compound  space group  functional  remark  result
C10H15Br2Cl3O  P2_1  HSE  -  computed least direct gap 5.32 eV; computed band gap with spin-orbit coupling 5.26 eV
Rb2MnGeS4  Fddd  r²SCAN+rVV10  -  energy above hull 48 meV/atom; cohesive energy 3.76 eV/atom; density 3.12 g/cm³
ErCu(TeO3)2Cl  P2_1/c  r²SCAN+U  -  quadrupole coupling size (Cl) 5.36 MHz; highest NQR line (Cl) 3.06 MHz
Fe2Ni3Ir2  C2/m  r²SCAN  -  nearest neighbours (Fe–Ni) 2.44 Å; nearest neighbours (Ni–Ir) 2.55 Å
Y6Se3S2  C2/m  r²SCAN  -  states at the Fermi level 0.44 per eV per atom
Co4MnS8  C2/m  r²SCAN  metallic, and in good metals electrons carry most of the heat  bulk over shear modulus 1.59; longitudinal sound speed 5.41 km/s; transverse sound speed 3.16 km/s; mean sound speed 3.51 km/s; Debye temperature 418 K; minimum lattice thermal conductivity 1.0 W/(m K)
MgZr4Co2In4  P2/m  r²SCAN  -  log moment slope with log volume 1.82; hydrostatic bulk modulus 89.5 GPa
In2Sn3Bi2  Pnnm  r²SCAN+rVV10  -  states at the Fermi level per eV per atom of its element (In 5s) 0.11; states at the Fermi level per eV per atom of its element (In 5p) 0.23; states at the Fermi level per eV per atom of its element (Sn 5s) 0.066; states at the Fermi level per eV per atom of its element (Sn 5p) 0.34; states at the Fermi level per eV per atom of its element (Bi 6s) 0.023; states at the Fermi level per eV per atom of its element (Bi 6p) 0.53
Zn2In2Bi  P4/mbm  r²SCAN  -  computed band gap 0.00 eV
K4AgZn3F12  Im-3m  HSE  -  sizes of the largest moments within atomic spheres (Ag) 0.62 μB
Lu2ZrO5  Cmcm  r²SCAN  -  electron density of states mass 0.50 m_e; effective density of conduction states at 300 K 8.9e+18 per cm³; distance to the next conduction band 0.35 eV; hole mass 2.0 m_e; hole density of states mass 3.0 m_e; effective density of valence states at 300 K 1.3e+20 per cm³
Ba2GeSb2  C2/m  r²SCAN+rVV10  -  states at the Fermi level 0.019 per eV per atom